Compound	Case	Theory	Remark	Result
clean Ru(0001) surface	reaction [C2H3O2]* + MoO2Cl2 → Cl* + [C2H3O2]MoO2Cl* at a full inhibitor layer of acetic acid (bound by AcOH → C2H3O2* + ½ H2; 7.6 per nm²), less one molecule per cell,, 1.57 nm² slab cell, gas phase at 10 Pa	transition-state theory on optB88-vdW//r²SCAN+rVV10	not checked against measurements; from a constrained structure, not a true saddle; the top may be a constrained point on the way into the layer; with estimated vibrations	log kb (base 10, backward reaction, s⁻¹) at 400 °C 10.8
pristine (100) surface of TiN	reaction [C4H9S]* + MoF6 → F* + [C4H9S]MoF5* at a full inhibitor layer of butanethiol (bound by BuSH → C4H9S* + ½ H2; 5.6 per nm²), 1.78 nm² slab cell, gas phase at 10 Pa	transition-state theory on r²SCAN+rVV10	not checked against measurements; from a constrained structure, not a true saddle; in the adsorbed product the ligand only bridges to the surface; other bonds change too; the reference layer relaxed to a lower form; the top may be a constrained point on the way into the layer; with estimated vibrations	log kb (base 10, backward reaction, s⁻¹) at 400 °C -4.5
clean Mo(110) surface	reaction MoOCl4 → MoOCl3* + Cl* at a full inhibitor layer of pyridine (bound by pyridine → C5H4N* + ½ H2; 4.6 per nm²), 1.54 nm² slab cell, gas phase at 10 Pa	transition-state theory on r²SCAN+rVV10	not checked against measurements; a higher saddle may lie on the way; each molecule is taken to wait as the bound ion; from a constrained structure, not a true saddle; the top may be a constrained point on the way into the layer; with estimated vibrations	log kb (base 10, backward reaction, s⁻¹) at 400 °C 0.5
clean W(110) surface	reaction C2H3O2* → C2H3O* + O* at a full inhibitor layer of acetic acid (bound by AcOH → C2H3O2* + ½ H2; 7.4 per nm²), 1.48 nm² of surface per supercell	transition-state theory on rev-vdW-DF2//r²SCAN+rVV10	r2SCAN+rVV10 missed its lab check on layers' densities and losses; the products may lie far above their lowest places	log kb (base 10, backward reaction, s⁻¹) at 250 °C 11.9
amorphous HfO2 with 6.7 OH per nm²	reaction O-H* + RuO4 → O-RuO3(OH)*, 1.19 nm² cell, gas at 10 Pa	transition-state theory on HSE06-D3(BJ)//r²SCAN+rVV10	r2SCAN+rVV10 missed its lab check on sticking probabilities; one patch of a glass that a learned potential made	log kb (base 10, backward reaction, s⁻¹) at 250 °C 9.8